Simulation summary

Crystal; Space group; System; Method; Calculated widest gap near the Fermi level [eV]; Calculated gap between filled and empty levels [eV]
β-Sr2SiO4; P21/c; Ru substituting for Si, 1 in 4; PBEsol; 1.787; 0.664